Computed values

formula & method & remark & thermochemical threshold energy at 0 K [eV] \\
\hline
reaction RuHCl(g) + e⁻ → RuH⁻(g) + Cl(g) & CCSD(T)//ωB97X-D3(BJ) & not checked against measurements; a ground state's spin is unsure & 2.79 \\